DFT results

When SiH4 adsorbed on Si-terminated CoSi2(111) precovered with 3.4 (EtCp) per nm² (1.49 nm² cell) is calculated with rev-vdW-DF2 (remark: this method missed its lab check on clean surfaces; the layer has a lower arrangement that the search missed), the adsorption energy, with more negative values meaning stronger binding is -0.25 eV.

When HF/GeO2(110) (rutile, 3.7 molecules nm⁻² adsorbed on the clean surface) (1.07 nm² cell) is calculated with RPBE//r2SCAN+rVV10 (remark: sensitive to the slab's thickness), the change in vacuum level on surface modification, aligned to the potential in the slab interior is -0.16 eV.

We ran r2SCAN molecular dynamics on one impact of a neutral 25 eV Kr atom on fluorinated monoclinic HfO2(-111), with 18.3 F per nm² (incident along the normal, on a line that passes 1.14 Å from F 1.0 Å above the top and 1.30 Å from Hf 0.5 Å below the top, slab at 0 K, depths below the host's highest atom, negative above it) (remark: the total energy wasn't well conserved; one trajectory, not a mean) and found that its kinetic energy of the projectile at t = 55.2 fs is 4.83 eV, its kinetic energy of the projectile at t = 74.2 fs is 3.00 eV, its kinetic energy of the projectile at t = 134.2 fs is 2.45 eV, its kinetic energy of the projectile at t = 181.8 fs is 3.19 eV, its kinetic energy of the projectile at t = 205.8 fs is 3.31 eV and its kinetic energy of the projectile at t = 253.8 fs is 3.42 eV.

We ran RPBE//rev-vdW-DF2 on Ir(cyclohexa-1,3-diene)_ads + O_ads → Ir(cyclo[CH2CHCHCHCHCH])_ads + OH_ads on the (100) facet of iridium (chd: 1,3-cyclohexadiene) and found that its Ea relative to separately adsorbed reactants is 1.07 eV.

We ran transition-state theory with Eckart tunneling on PW6B95-D3(BJ)//ωB97X-D3(BJ) on the gas-phase protolysis Al(CH3CH(CH3)O)(CH3)2 + CH3CH2OH → Al(CH3CH(CH3)O)(CH3CH2O)(CH3) + CH4 (remark: the same calculation in ωB97M-V missed its lab check on rates; overstated, as the saddle lies below the reactants) and found that its log10(k∞/cm³ molecule⁻¹ s⁻¹) at 100 °C is -14.1, its log10(k∞/cm³ molecule⁻¹ s⁻¹) at 200 °C is -14.5, its log10(k∞/cm³ molecule⁻¹ s⁻¹) at 300 °C is -14.8 and its log10(k∞/cm³ molecule⁻¹ s⁻¹) at 400 °C is -14.9.

When the reaction Cu* + 2 HCl(g) + TMEDA(g) → Cu vacancy holding 2 H + CuCl2(TMEDA)(g) (TMEDA = tetramethylethylenediamine) at a top Cu atom (originally bonded to 3 O) on pristine CuO(111) surface (1.39 nm² cell) is calculated with r2SCAN+rVV10 (remark: not checked against measurements; another spin state is close in energy; r2SCAN+rVV10 distorts this crystal's cell), the overall reaction energy per atom removed is -2.24 eV.

When α-Ga2O3 (R-3c) with 1.04 % of the O atoms substituted by F, i.e. 6.5×10²⁰ F per cm³ (periodic array of neutral dopants, at the undoped r2SCAN lattice, no spin-orbit coupling) is calculated with r2SCAN meta-GGA (remark: not checked against measurements), the EF − EC is 0.882 eV.

When the K_Al defect in 2H-aluminium nitride (charge -2, atom: Al with 5 N at 1.92 to 2.19 Å, 4.6 Å from the defect) is calculated with r2SCAN ΔSCF (remark: such values missed their lab check, which had only other elements), the Al 2p binding energy shift with respect to the pristine bulk is -0.60 eV, the Al 2p initial-state CLS vs. defect-free bulk is -0.54 eV and the core-hole screening component of the aluminum 2p XPS chemical shift vs. the defect-free crystal is -0.06 eV.